First-principles data

At the HSE06 (partly with r2SCAN force constants) + T-matrix and Boltzmann transport level, Mg-site Gd in cubic MgO in No. 225 (net charge +1 per defect, number density 1 x 10^20/cm^3, scattering by free charge carriers excluded) (remark: the same calculation in r2SCAN missed its lab check on dopants that give free carriers; the defect's scattering is probably a little low) shows a lattice thermal conductivity at 200 K of 49.3 W/(m K), a lattice thermal conductivity at 400 K of 28.6 W/(m K) and a lattice thermal conductivity at 600 K of 19.5 W/(m K).
At the HSE06 level, an As dangling bond (backed by two Ga) near the interface of Al2O3 on As-terminated GaAs(001) (0.7 Å into the GaAs from interface 1, the upper As-terminated (001) face of GaAs against Al2O3, total charge +1, reaction: As-H + H in a bond of the channel → bare As + H2) (remark: one path at one site in one model; the bonds that change differ from those named; an end point may not be fully relaxed; more than one step, with one saddle converged; not checked against measurements) shows a reverse barrier of 1.49 eV.
At the ωB97M-V//PBE0-D3(BJ) level, gaseous In(triaz) (triaz: 1,3-diisopropyltriazenido) shows a ground-state spin multiplicity of 1.
At the rev-vdW-DF2 level, a 4-layer stack of BN in Ab Ca Ab Bc stacking (stacking notation starts at the bottom, capitals mark anions) (remark: not checked against measurements) shows a calculated band gap of 4.2 eV.
According to transition-state theory on rev-vdW-DF2//r2SCAN+rVV10, tetraisopropoxohafnium adsorbed on a full inhibitor layer of acetylacetone (enol) (bound by Hacac → C5H7O2* + ½ H2; 2.7 per nm²), less one molecule per cell, on clean Cu(111) (surface cell area 1.48 nm², p = 10 Pa) (remark: not checked against measurements; with estimated vibrations) has a log10 of the equilibrium fractional coverage by the intact molecule, ignoring reactions (250 °C) of -10.6.
According to r2SCAN+rVV10, the reaction [C5H9O2]* + Hf(NMe2)4 → NMe2* + [C5H9O2]Hf(NMe2)3 (Hf(NMe2)4 = tetrakis(dimethylamido)hafnium) at a full inhibitor layer of pivalic acid (bound by tBuCOOH + NH2* → C5H9O2* + NH3; 3.4 per nm²), less one molecule per cell, on amorphous Si₃N₄ surface with 4.3 NH₂ nm⁻² and 4.3 NH nm⁻² (1.16 nm² of surface per supercell) (remark: not checked against measurements; from a constrained structure, not a true saddle; its edge-sharing tetrahedra may be unusually reactive; one patch of a glass that a learned potential made; the slab has a lower form) has a transition-state energy (relative to the separated reactants) of 2.83 eV and an activation barrier (from the adsorbed state) of 3.59 eV.
According to r2SCAN-D4//ωB97X-D3(BJ), the gas-phase dissociative electron attachment e⁻ + TiCl(OH)3 → TiCl(OH)2⁻ + OH (remark: not checked against measurements; a ground state's spin is unsure) has a thermochemical threshold energy at 0 K of 4.09 eV.
According to r2SCAN+rVV10, Pca2₁ ZrO₂ with 3.12% Si on the cation sites (stress-free, Zr₃₁SiO₆₄ SQS supercell, one configuration) has a mean static permittivity (at fixed strain) of 26.1, a static permittivity along the long axis a (at fixed strain) of 21.3, a static permittivity along b (at fixed strain) of 28.5 and a static permittivity along the polar axis c (at fixed strain) of 28.6.
According to PBEsol on r2SCAN geometries, Ge on Ta's site in amorphous TaN (mean over sites) (remark: not checked against measurements; a learned potential made the glass; some hops don't start from their lowest state; some hops end in hardly any well; the glass settled further at some sites; sites were chosen for an easy hop of the host's atom) has a barrier to hop into a neighbouring Ta vacancy of 0.37 eV.
At the LAK on r2SCAN geometries level, a Ga atom (neighbours O at 1.80, 1.84, 1.85 and 1.88 Å; nearest metal Ga at 3.09 Å; 4.49 Å from the defect) at an O vacancy holding one H (charge 0; as H on metal; the missing O was bonded to 3 Ga; nearest metals Ga at 1.7 Å, Ga at 1.9 Å, Ga at 2.1 Å, Ga at 3.4 Å and Ga at 3.5 Å) in amorphous Ga-Zn-O with Ga:Zn = 5:1 (remark: not checked against measurements; a learned potential made the glass; it may ionize in a larger cell; the isotropic part lacks core polarization; this form is never the stable one in HSE06) shows an isotropic ⁶⁹Ga hyperfine coupling of 204 MHz, a principal ⁶⁹Ga hyperfine value (smallest in size) of 198 MHz, a principal ⁶⁹Ga hyperfine value (middle in size) of 199 MHz and a principal ⁶⁹Ga hyperfine value (largest in size) of 215 MHz.
According to r2SCAN+rVV10, the reaction C3H7O* → C3H6 + O* + H* at a full inhibitor layer of isopropanol (bound by iPrOH + OH* → C3H7O* + H2O; 5.0 per nm²) on amorphous HfO₂ film surface with an areal OH density of 6.7/nm² (1.19 nm² of surface per supercell) (remark: one patch of a glass that a learned potential made) has a Bader charge of the reacting H atom at the transition state of 0.41 e.
At the r2SCAN+rVV10//rev-vdW-DF2 level, the reaction cyclo[C(CH2CH3)CHCH(O)CHCHCH]* + O* → cyclo[C(CHCH3)CHCH(O)CHCHCH]* + OH* on Mo(111) (remark: the same calculation in rev-vdW-DF2 missed its lab check) shows an activation barrier from the separately adsorbed reactants of 0.76 eV.
At the r2SCAN ΔSCF on HSE06 geometries level, an Al atom (bonded to 4 O at 1.74 to 1.86 Å; 2.3 Å from the defect's centre; 4.1 Å into the amorphous Al2O3 from the interface at the N face (000-1) of Al0.25Ga0.75N) at an O vacancy (charge 0; 3.2 Å into the amorphous Al2O3 from the interface at the N face (000-1) of Al0.25Ga0.75N) in a stack of Al₂O₃ film on the Al₀.₂₅Ga₀.₇₅N(0001) substrate (remark: atoms' shifts narrowly missed their lab check; one small model of the interface; the glass has partly ordered; the frozen core made Al's shifts 12% off in test molecules) shows a core-level Al 2p binding-energy shift (relative to the same atom without the defect) of -0.50 eV.
According to r2SCAN, Ba7Al4Ge9 in Fmm2 (r2SCAN structure, axes c < a < b) has a ballistic conductance per area (across the (001) plane) of 0.180 ×10¹⁵ S/m², a ballistic conductance per area (across the (100) plane) of 0.0726 ×10¹⁵ S/m², a ballistic conductance per area (across the (010) plane) of 0.0811 ×10¹⁵ S/m², a ballistic conductance per area (across the (110) plane) of 0.0776 ×10¹⁵ S/m², a ballistic conductance per area (across the (101) plane) of 0.148 ×10¹⁵ S/m² and a ballistic conductance per area (across the (011) plane) of 0.173 ×10¹⁵ S/m².
At the binary-encounter-Bethe (BEB) theory on Hartree-Fock orbitals with an ωB97M-V threshold level, gaseous Si(CH2SiMe3)(OMe)3 (name: trimethoxy(trimethylsilylmethyl)silane) (remark: not checked against measurements) shows a peak total electron-impact ionization cross section of 29.2 Å² and an electron energy at the peak of the ionization cross section of 78 eV.
At the ωB97M-V//r2SCAN+rVV10 level, the reaction Hf(Me2amd)* + F* + H(Me2amd)(g) → Hf(Me2amd)2* + HF(g) (Me2amd = N,N'-dimethylacetamidinate) at a top Hf atom (originally bonded to already come out onto the surface, 6.3 Å from its site, and has 6 F) on HfO₂(1̄11) (monoclinic, fluorinated surface, 18.3 F/nm²) (reconstructed surface, 1.31 nm² cell) (remark: not checked against measurements; includes a rearrangement of the surface; the surface has many rebuilt forms, and lower ones may exist; the surface is metastable, as it has a lower form) shows a reaction energy of the ligand's uptake of -0.89 eV.
At the RPBE level, a Ge dangling bond (backed by two Ge and one O) near the interface of HfO2 on Ge(001) (0.4 Å into the Ge from interface 2, the lower (001) face of Ge against HfO2, total charge 0, reaction: Ge• + H2 → Ge-H + H) (remark: one path at one site in one model; the released atom ends up bonded, not free; the start is hardly a minimum; more than one step, with one saddle converged; not checked against measurements) shows a forward barrier of 0.02 eV.
According to RPBE//r2SCAN+rVV10, the reaction La* + 3 F* + 2 C2H6(g) → La vacancy + LaF(C2H5)2(g) + 2 HF(g) at a top La atom (originally bonded to 9 F) on LaF3(0001) (1.33 nm² cell) (remark: r2SCAN+rVV10 missed its lab check on which materials etch) has an overall reaction energy per atom removed of 8.67 eV.
At the r2SCAN+rVV10//rev-vdW-DF2 level, CHCHCHC* → CHCHCC* + H* on Al/Ir-terminated IrAl(110) (remark: not checked against measurements) shows a reaction energy (each species adsorbed separately) of -0.15 eV.
According to r2SCAN-D4//ωB97X-D3(BJ), the gas-phase dissociative ionization e⁻ + CH2NH2 → CH2=NH + H⁺ + 2 e⁻ (parent molecule: aminomethyl radical) (remark: not checked against measurements) has a thermochemical threshold energy at 0 K of 15.40 eV.
According to HSE06-D3(BJ)//r2SCAN+rVV10, the etch step (*O)3GeF + HCl(g) → (*O)2GeClF + *OH (HCl breaking the Ge-O back bond; Ge in place of the reacting Si atom) on α-cristobalite SiO2(101) with 4.9 single silanols per nm² (1.63 nm² cell) has a calculated gap of the thin slab with its surface states (before the step) of 7.53 eV, a highest occupied level of the slab (before the step, relative to vacuum) of -9.20 eV, a lowest unoccupied level of the slab (before the step, relative to vacuum) of -1.67 eV, a calculated gap of the thin slab with its surface states (at the transition state) of 6.03 eV and a calculated gap of the thin slab with its surface states (with the products adsorbed) of 7.10 eV.
According to HSE06 on r2SCAN+rVV10 geometries, Hf₀.₅Zr₀.₅O₂:Be (Pca2₁, 3.12% cation-site substitution, 1.56% of O sites vacant for charge balance) (stress-free, one Zr₁₆Hf₁₅BeO₆₃ SQS, homogeneous ferroelectric reversal along the tetragonal-mediated path) (remark: not checked against measurements) has a switching barrier of 40.6 meV per formula unit.
According to scalar-relativistic r2SCAN, an isolated pair of neutral Rh and Ba atoms (lowest electronic state found, classical scattering by the repulsive part of the potential, Rh striking Ba at rest, by laboratory energy) (remark: not checked against measurements) has a nuclear stopping cross section (at 175 eV) of 438 eV Å², a nuclear stopping cross section (at 525 eV) of 891 eV Å², a nuclear stopping cross section (at 1749 eV) of 1720 eV Å² and a nuclear stopping cross section (at 5248 eV) of 2790 eV Å².
According to PBE0-D3(BJ), gaseous Cu(hfac)2(AsH3) (hfac: hexafluoroacetylacetonato) has a Cu-O distance (centre to ligand) of 1.926 Å, a Cu-As distance (centre to ligand) of 2.951 Å, an intrinsic atomic orbital charge on the central Cu of 1.30 e and a Bader charge on the central Cu of 1.26 e.